{"compound": "LiTaO3", "space_group": "R3c", "system": "cleavage through a sheet of interstitial H in the (01-12) plane, LiNbO3-type structure, 7.12 H per nm² or 2 per primitive cell of the plane, neutral cell, cut between atomic planes 1.03 Å apart, with Li outermost on one side and O on the other, with H in the crystal before cleaving", "method": "r²SCAN", "Bader charge on H (lower of 2 distinct values) [e]": -0.43, "H QTAIM charge (higher of 2 unique values) [e]": 0.62, "shortest H-O interatomic distance [Å]": 0.994, "expansion perpendicular to the sheet [Å]": 0.19, "shortest H-Ta interatomic distance [Å]": 1.719}
{"compound": "single hydrogen atom at an oxygen vacancy site in a-SnO2", "system": "charge 0, with H bonded to Sn at 1.72 Å, Sn at 2.07 Å, and 2.38 Å from the nearest O", "method": "r²SCAN", "remark": "a learned potential made the glass", "Bader charge on H [e]": -0.38}